HSE06-D3(BJ)//r2SCAN+rVV10 gives the reaction Al(iBu)3 → AlC8H18* + C4H9* (Al(iBu)3 = triisobutylaluminium) on amorphous SiO2 with 4.1 OH per nm² (1.45 nm² cell) (remark: r2SCAN+rVV10 missed its lab check on barriers; one patch of a glass that a learned potential made; the slab has a lower form) an energy barrier with respect to the adsorbed state of 1.24 eV and a TS energy relative to separated reactants of -0.31 eV.